Simulation summary

Task: estimate the PBEsol result for In2NaBr3 (Immm).
Answer: average high-frequency dielectric constant 5.541 and n_avg (long-wavelength limit, mean over directions) 2.354

Task: estimate the HSE06 result for YCdCu (I4mm).
Answer: B0 65 GPa

Task: estimate the r2SCAN result for Ga3Ag4Y2Si (Amm2).
Answer: volume 19.2 Å3/atom

Q: What does r2SCAN+D3(BJ) give for SnGe (Pmna) (-1% strain applied along the [010] axis)?
A: The volume is 28.1 Å3/atom.